{"compound": "CuAlZrS4", "space_group": "#74", "method": "r2SCAN meta-GGA", "hole effective mass along [100] [m₀]": 0.56, "effective mass of holes in the c direction [m₀]": 0.72, "hole mass along the b-axis [m₀]": 0.89}